Computed values

YPaO₄ (No. 141), +4.5% isotropic strain within the (001) plane by r²SCAN -> average electron effective mass 2.47 m₀